Computed values

According to LDA, Zn$_{0.67}$Mg$_{0.33}$O (wurtzite), Zr content 4.17% of cation sites, compensating cation vacancies 4.17% of cation sites (0 GPa, one Zn$_{28}$Mg$_{16}$Zr$_2$O$_{48}$ quasirandom supercell, spatially uniform +P to −P switching through P6_3/mmc) (remark: the same calculation in r2SCAN+rVV10 missed its lab check; real films switch at far lower fields) has a forward intrinsic coercive field (maximum-slope estimate from the switching path) of 5.8 MV/cm and an intrinsic E$_c$ from the steepest slope of the path (backward) of 6.3 MV/cm.

At the PBEsol level, cation–anion codoped Pca2₁ HfO$_2$ (Sc on 3.12% of cation sites, H on 1.56% of anion sites) (zero stress, one Hf$_{31}$ScO$_{63}$H SQS supercell, coherent switching path through the t-phase) (remark: the same calculation in r2SCAN+rVV10 missed its lab check; real films switch at far lower fields) shows a forward intrinsic coercive field (maximum-slope estimate from the switching path) of 17.8 MV/cm and an intrinsic E$_c$ from the steepest slope of the path (backward) of 17.2 MV/cm.

According to r2SCAN, polar o-ZrO$_2$ co-doped on the cation sublattice with Mg (3.12%) and W (3.12%) (σ = 0, Zr$_{30}$MgWO$_{64}$ SQS (one configuration), homogeneous P reversal through Pbcm, O anions traversing the metal planes) (remark: the same calculation in r2SCAN+rVV10 missed its lab check; real films switch at far lower fields) has a forward intrinsic coercive field (maximum-slope estimate from the switching path) of 14.7 MV/cm and an intrinsic E$_c$ from the steepest slope of the path (backward) of 14.7 MV/cm.

According to PBEsol, polar orthorhombic (Pca21) ZrO2 with Mg on 3.12% of the cation sites, compensating vacancies on 1.56% of the O sites and uncompensated vacancies on 1.56% of the O sites (stress-free, one quasi-random Zr31MgO62 cell, uniform polarization reversal through the tetragonal structure) (remark: the same calculation in r2SCAN+rVV10 missed its lab check; real films switch at far lower fields) has a forward intrinsic coercive field (maximum-slope estimate from the switching path) of 8.4 MV/cm and an intrinsic E$_c$ from the steepest slope of the path (backward) of 7.1 MV/cm.

According to r2SCAN+rVV10, wurtzite GaN co-doped with Be (8.33% of cation sites) and Ge (8.33% of cation sites) (0 GPa, one Ga$_{40}$Be$_4$Ge$_4$N$_{48}$ quasirandom supercell, spatially uniform +P to −P switching through P6_3/mmc) (remark: this method missed its lab check; real films switch at far lower fields) has a forward intrinsic coercive field (maximum-slope estimate from the switching path) of 36.2 MV/cm and an intrinsic E$_c$ from the steepest slope of the path (backward) of 35.8 MV/cm.

At the r2SCAN level, polar orthorhombic (Pca21) Hf0.5Zr0.5O2 with Ga on 12.5% of the cation sites and compensating vacancies on 3.12% of the O sites ((111) film at 0% biaxial strain, one quasi-random Hf14Zr14Ga4O62 cell, uniform polarization reversal with oxygen crossing the cation planes, through Pbcm) (remark: the same calculation in r2SCAN+rVV10 missed its lab check; includes an atom's hop to another site; real films switch at far lower fields) shows a forward intrinsic coercive field (maximum-slope estimate from the switching path) of 16.4 MV/cm and an intrinsic E$_c$ from the steepest slope of the path (backward) of 12.5 MV/cm.

According to LDA, wurtzite AlN co-doped with Ga (4.17% of cation sites) and La (4.17% of cation sites) (0 GPa, one Al$_{44}$Ga$_2$La$_2$N$_{48}$ quasirandom supercell, spatially uniform +P to −P switching through P6_3/mmc) (remark: the same calculation in r2SCAN+rVV10 missed its lab check; real films switch at far lower fields) has a forward intrinsic coercive field (maximum-slope estimate from the switching path) of 29.9 MV/cm and an intrinsic E$_c$ from the steepest slope of the path (backward) of 30.2 MV/cm.

At the r2SCAN+rVV10 level, polar orthorhombic (Pca21) ZrO2 with Y on 9.38% of the cation sites and V on 9.38% of the cation sites (stress-free, one quasi-random Zr26Y3V3O64 cell, uniform polarization reversal with oxygen crossing the cation planes, through Pbcm) (remark: this method missed its lab check; the polar phase is strongly distorted; real films switch at far lower fields) shows a forward intrinsic coercive field (maximum-slope estimate from the switching path) of 12.4 MV/cm and an intrinsic E$_c$ from the steepest slope of the path (backward) of 8.5 MV/cm.

According to r2SCAN+rVV10, polar orthorhombic (Pca21) HfO$_2$ with La on 6.25% of the cation sites and compensating vacancies on 1.56% of the O sites ((001) layer under equibiaxial strain of -1%, one Hf$_{30}$La$_2$O$_{63}$ special quasi-random cell, domain-wall-free polarization reversal through the tetragonal phase) (remark: this method missed its lab check; the tetragonal structure is distorted; real films switch at far lower fields) has a forward intrinsic coercive field (maximum-slope estimate from the switching path) of 20.8 MV/cm and an intrinsic E$_c$ from the steepest slope of the path (backward) of 8.9 MV/cm.

According to PBEsol, polar orthorhombic (Pca21) Hf$_{0.5}$Zr$_{0.5}$O$_2$ with Sr on 3.12% of the cation sites and compensating vacancies on 1.56% of the O sites (biaxially strained (+1%) (001) film, single Zr$_{16}$Hf$_{15}$SrO$_{63}$ SQS, coherent polarization reversal by exchange of the polar and nonpolar spacer layers) (remark: the same calculation in r2SCAN+rVV10 missed its lab check; real films switch at far lower fields) has a forward intrinsic coercive field (maximum-slope estimate from the switching path) of 23.0 MV/cm and an intrinsic E$_c$ from the steepest slope of the path (backward) of 12.4 MV/cm.

At the r2SCAN level, wurtzite GaN co-doped with Be (16.7% of cation sites) and Ge (16.7% of cation sites) (0 GPa, one Ga$_{32}$Be$_8$Ge$_8$N$_{48}$ quasirandom supercell, spatially uniform +P to −P switching through P6_3/mmc) (remark: the same calculation in r2SCAN+rVV10 missed its lab check; real films switch at far lower fields) shows a forward intrinsic coercive field (maximum-slope estimate from the switching path) of 38.5 MV/cm and an intrinsic E$_c$ from the steepest slope of the path (backward) of 39.1 MV/cm.

At the r2SCAN level, polar o-HfO$_2$ co-doped on the cation sublattice with La (3.12%) and V (3.12%) (all stresses relaxed to zero, one SQS model Hf$_{30}$LaVO$_{64}$, homogeneous (not domain-wall) switching with polar and spacer layers swapped) (remark: the same calculation in r2SCAN+rVV10 missed its lab check; another path to the same state is lower; real films switch at far lower fields) shows a forward intrinsic coercive field (maximum-slope estimate from the switching path) of 12.7 MV/cm and an intrinsic E$_c$ from the steepest slope of the path (backward) of 11.3 MV/cm.